Crystal, Space group, System, Functional, Remark, Result, experiment
CoIrPt4, Cmmm, -, PBEsol, -, net spin moment 0.5 μB/atom, -
CuO, R3m, ε_biax = +2.4% in the (0001) plane, r2SCAN, -, "near-Fermi-level density of states (DOS, window half-width ≈ 0.2 eV) 1.258 states/eV per atom; total energy per atom referenced to zero strain 5.521 meV atom⁻¹; avg. in-plane stress (+ = tension) 3.588 GPa", -
Al5N2P2Sb, I-4m2, -, vdW-DF3-opt1, -, "near-Fermi-level density of states (DOS, window half-width ≈ 0.2 eV) 0.159 states/eV per atom", -
FeSb2O6, P-31c, -, LDA, doubtful: it includes the strain energy of another functional's geometry, formation energy per atom -1.4 eV atom⁻¹, -
Pt5GaAs, P4/mmm, -, PBEsol, -, incompressibility 227 GPa, -
CoPd3, P4/nmm, -, r2SCAN, -, "near-Fermi-level density of states (DOS, window half-width ≈ 0.2 eV) 1.124 states/eV per atom; degree of spin polarisation around EF -61.58 %; arithmetic mean of the Voigt and Reuss shear moduli 56.84 GPa; Young's modulus (Voigt–Reuss–Hill average) 154.7 GPa; elastic stiffness coefficient c11 269.8 GPa; elastic stiffness coefficient c12 99.23 GPa", -
Lu3CuSiSe7, P63, -, r2SCAN, -, CBM effective mass 0.40 m_0, -
Rb2CaBr2I2, I4/mmm, -, r2SCAN, -, incompressibility 15 GPa, -
YScMg6, P4/mmm, -, PET-MAD-S 1.6 (machine-learned potential), -, incompressibility 41 GPa, -
RbMgAgTe2, I-4m2, -, PBEsol+D3(BJ), -, elastic stiffness coefficient c33 51.13 GPa; elastic stiffness coefficient c44 12.13 GPa; Hill-averaged Poisson ratio 0.286; longitudinal sound velocity vl (polycrystalline) 3.024 km s⁻¹; vt (polycrystal) 1.654 km s⁻¹; Debye characteristic temperature from elastic data 178.8 K, -
Ag7In, Fm-3m, -, MS1, -, formation energy per atom 0.0 eV atom⁻¹, -
Ba2LiO2F, R-3m, -, PBEsol, -, εs 12, -
Co3Cu3C2, R32, -, PBEsol, -, "near-Fermi-level density of states (DOS, window half-width ≈ 0.2 eV) 0.753 states/eV per atom; degree of spin polarisation around EF -35.78 %; largest local magnetic moment (spin contribution) 0.351 μ_B", -
RuCu4Al2, I4mm, -, PBEsol, -, atomic volume 13 Å3/atom, -
K2PbAs2, Ibam, -, PET-MAD-S 1.6 (machine-learned potential), -, formation energy per atom -0.4 eV atom⁻¹, -
Cs2H2Te, C2/c, -1% biaxial strain in the (010) plane, HSE06, -, CBM effective mass 0.56 m_0, -
Lu2AsTe, P-6m2, -, HISS+SOC, -, computed band-gap energy 0.0 eV, -
In3Ga2AlP6, Pm, +6.75% shear strain between [010] and [100], HSE06@PBE, -, computed band-gap energy 1.6 eV, -
YC, Cmcm, -, HSE06, -, computed band-gap energy 0.0 eV, -
C4H12Br4FeAs, F-43m, under 3 GPa, HSEsol, -, net spin moment 0.2 μB/atom, -
USn, P4/mmm, -, LDA, -, "near-Fermi-level density of states (DOS, window half-width ≈ 0.2 eV) 2.244 states/eV per atom; average Fermi velocity 1.655 10⁵ m/s; degree of spin polarisation around EF 42.93 %; largest local magnetic moment (spin contribution) 1.577 μ_B", -
Co2PdFe9, P4/mmm, -, PBEsol, doubtful, "near-Fermi-level density of states (DOS, window half-width ≈ 0.4 eV) 0.734 states/eV per atom", -
HfTa2CrC3, R3m, -, r2SCAN, -, density 12.41 g/cm^3; mean nearest-neighbor separation 2.160 angstrom; lattice constant a 3.143 angstrom; unit-cell parameter c 29.48 angstrom; average Cr-site bond length (3 nearest neighbors) 2.012 angstrom, -
HfSn2PtS8, P3m1, -, LDA, -, mh* (harmonic average over directions) 1.577 m_0; median ħω of optical transitions 4.024 eV, -
SiSe2, P-3m1, -, rev-vdW-DF2, -, density 4.758 g/cm^3; mean nearest-neighbor separation 2.485 angstrom; lattice constant a 3.503 angstrom; unit-cell parameter c 6.110 angstrom; shortest Si nearest-neighbor distance 2.485 angstrom, SiSe2 (phase not stated): density = 3.665 g/cm³
Ta2CrFe, P4/mmm, -, MACE-MPA-0 (machine-learned potential), -, ΔE vs. Fm-3m order -12.29 meV atom⁻¹, -
CrMnPt4Al2, P4mm, -, PET-OMat-S (machine-learned potential), -, elastic stiffness coefficient c44 88.89 GPa; Hill-averaged Poisson ratio 0.320; longitudinal sound velocity vl (polycrystalline) 4.567 km s⁻¹; vt (polycrystal) 2.348 km s⁻¹; Debye characteristic temperature from elastic data 319.9 K, -
HfSnPt2S8, P2/m, same cell size and shape as TiSnPt2S8, revTPSS, -, computed band-gap energy 0.0 eV, -
FeNi9Cu2, P4/mmm, -, LAK, -, net spin moment 0.8 μB/atom, -
HgMn3Se3Te, P3m1, spin polarisation off, r2SCAN, -, density 6.573 g/cm^3; mean nearest-neighbor separation 2.458 angstrom, -
Sr2GaSe4, P21/c, -, HSE06, -, computed minimum direct band gap 1.711 eV, -
Ni2Ti3O8, C2/m, -, HSE06, -, net spin moment 0.3 μB/atom, -